Calculated properties

formula, system, method, remark, Zr 3d5/2 core-level shift with respect to the substrate line [eV], initial-state contribution to the Zr 3d5/2 core-level shift relative to the substrate peak [eV], Zr 3d5/2 core-level shift from the substrate line (final-state part only) [eV]
hydroxylated monoclinic ZrO2 (-111) facet with 4.5 μ-OH groups per nm², "surface Zr atom (bonded to 6 O, and to C of the adsorbate; 1.2 Å below the adsorbate-free surface's top heavy atom) beside intact adsorbed 1,3-dimethylimidazol-2-ylidene, θ = 0.75 nm⁻²", r²SCAN ΔSCF on r²SCAN+rVV10 geometries, "its lab check passed, but had no case like this; a bond of the surface opens; less sure for a transition metal in a compound", 0.12, 0.12, 0.00